First-principles data

1. triclinic FeP₄O₁₁ (space group P1̄, #2): r2SCAN+U incompressibility 31 GPa
2. trigonal MnZn₃S₄ (space group P3m1, #156): HSEsol formation energy from the elements -1.02 eV/atom
3. orthorhombic PbBa₂ (space group Pnma, #62): r²SCAN formation energy from the elements -0.74 eV/atom [observed: formation enthalpy = -201 kJ/mol]
4. Sr-gehlenite (Al₂Sr₂SiO₇) (space group Cmm2, #35): derived from the RPA on the volume (on r2SCAN's orbitals) density (RPA) 3.765 g/cm3
5. trigonal ZrGe₂O₆ (space group P3̄1m, #162): r²SCAN atomic volume 10.4 Å³ per atom
6. tetragonal HgIrGd₂ (space group P4/mmm, #123): r2SCAN+rVV10 formation energy from the elements -0.68 eV/atom
7. tetragonal Fe₄VTi₅ (space group P4/mmm, #123): r²SCAN shear elastic modulus 98 GPa, Young's modulus of elasticity 249 GPa
8. chalcopyrite CdGeP2 (space group I-42d): HSE06 calculated Eg^dir 1.67 eV, calculated band gap with SOC 1.67 eV [observed: band gap = 1.8 eV (0 K), band gap = 1.8 eV]
9. tetragonal CoTa₂B₂(1 1 0) surface (space group P4/mbm, #127): r²SCAN surface energy 3.41 J/m^2
10. triclinic WCuO₄: r²SCAN ρ_calc 7.74 g/cm3, energy above the lowest-energy combination of other phases 4 meV/atom, cohesion energy 5.67 eV/atom [observed: density = 7.5 g/cm³ (298 K)]
11. BaCoN (space group Pnma): r²SCAN largest atomic magnetic moment 1.54 μ_B, magnetic polarization J 0.00 T
12. V3CP (space group Cmcm), temperature: 300: r²SCAN r2SCAN BTE 4ph share of heat-carrying phonon scattering at T = 300 K 3.1 %, thermal-conductivity-weighted median phonon mean free path at 300 K from r2SCAN BTE calculations 34.9 nm